Calculations on tetragonal SrTaO3 (I4/mcm) with DFT-r2SCAN yield a volume of 13 Å^3/atom.

With DFT-PBEsol, we obtain for monoclinic TaNb3N5 (Cm) a volume of 11 Å^3/atom.

With DFT-r2SCAN, we obtain for orthorhombic TiWN3 (Cmcm) a volume of 10 Å^3/atom.

Calculations on cubic Ni5Zn8 (I-43m) with DFT (LDA) yield a volume of 12 Å^3/atom.

Calculations on orthorhombic Sc3Cu11 (Immm) with DFT-r2SCAN yield a volume of 14 Å^3/atom.

With DFT-PBEsol, we obtain for tetragonal La3Co4Si2B2Br (I-4m2) a volume of 17 Å^3/atom.

Calculations on Ge31TcTe32 (R3m) with r2SCAN+rVV10 yield a volume of 27 Å^3/atom.

Calculations on hexagonal KPt6Si4 (P6/mmm) with DFT-r2SCAN yield a volume of 18 Å^3/atom.

With DFT-r2SCAN, we obtain for cubic Cs2SiI6 (Fm-3m) a volume of 43 Å^3/atom.

With DFT-r2SCAN, we obtain for trigonal Ru3BeO (P3m1) (without spin polarization) a volume of 11 Å^3/atom.

With DFT-r2SCAN, we obtain for RhBO3 (Pnma) a volume of 9 Å^3/atom.

Calculations on tetragonal MgSb2O4 (P42/mbc) with DFT-HSE06 yield a volume of 15 Å^3/atom.

Calculations on hexagonal LaMgCu (P-62m) with DFT-r2SCAN yield a volume of 24 Å^3/atom.

Calculations on Fe5Pt4Au (P4/mmm) with DFT-r2SCAN yield a volume of 14 Å^3/atom.

Calculations on Ag32O16N15S8Cl (P1) with r2SCANh yield a volume of 15 Å^3/atom.

Calculations on trigonal NaAcMg4Zn12N12 (P3) with HSEsol yield a volume of 12 Å^3/atom.